Within r²SCAN, N_C at the TiC(111)/4H-SiC(0001) interface (at a coverage of 0.76 × 10¹⁴ atoms cm⁻²) (remark: the reference site may not be converged; an idealized interface; this method failed its lab check on Si and Ge) is found to have a segregation energy from bulk 4H-SiC of -2.05 eV and an impurity segregation energy (interface minus bulk TiC) of 0.21 eV.